Ti2SiSbTe2 in P-4m2 was studied in r2SCAN+D3(BJ), where its elastic stiffness constant C33 equals 148.5 GPa, its elastic stiffness constant C44 equals 59.28 GPa and its Poisson's ratio (Hill) equals 0.256.
Within HSE06, BaZnGe2O6 in R-3 is found to have an elastic stiffness constant C33 of 199.0 GPa, an elastic stiffness constant C44 of 20.14 GPa, a Poisson's ratio (Hill) of 0.310, a longitudinal wave velocity of the polycrystalline aggregate of 5.835 km s⁻¹, a transverse acoustic velocity vT in polycrystalline form of 3.064 km s⁻¹ and a Debye temperature from elastic constants of 422.3 K.